First-principles data

Compound  Space group  Theory  Remark  Energy of mixing from Ga2S2Te and In2S2Te in the I41md structure [meV/atom]
In3GaS4Te2  Cm  optPBE-vdW  -  0.384
InGa3S4Te2  Cm  HSE06  doubtful: it includes the strain energy of another functional's geometry  0.481